Computed values

## orthorhombic O4PtV in Cmmm, No. 65
HSE06 results
magnetic moment: 0.00 μB per atom